Calculated properties

* orthorhombic Ca4 N2 S1 (Cmcm, No. 63), (130) face, CaS-terminated, with 2 Ca beneath: r²SCAN surface energy γ 0.6 J/m²
* trigonal K1 Mo2 O8 Sc1 (P3̄m1, No. 164), (101̄2) face, terminated by a half layer of O, with a half layer of O and MoO₂ beneath: r²SCAN surface energy γ 0.3 J/m²